First-principles data

Fm-3m InTe(110) on I-42d CuAlTe2(110) / r²SCAN+rVV10 with HSE06 band edges (remark: this method failed a lab check: a barrier's change between two metals on one substrate) / Schottky barrier to the conduction band 1.39 eV / Schottky barrier to the valence band 0.720 eV
P6/mmm ThNi2(10-10) on Immm Li2PdO2(001) / r²SCAN+rVV10 with HSE06 band edges (remark: this method failed a lab check: a barrier's change between two metals on one substrate) / Schottky barrier to the conduction band 1.18 eV / Schottky barrier to the valence band 2.07 eV
potassium lutetium sulfide (10-14) covered by SrPd5(10-10) / r²SCAN+rVV10 with HSE06 band edges (remark: this method failed a lab check: a barrier's change between two metals on one substrate) / Schottky barrier to the conduction band 1.76 eV / Schottky barrier to the valence band 1.53 eV
I4/mmm In(001) on I-42m Zr3GeO8(001) / r²SCAN+rVV10 with HSE06 band edges (remark: this method failed a lab check: a barrier's change between two metals on one substrate) / Schottky barrier to the conduction band 1.21 eV / Schottky barrier to the valence band 4.51 eV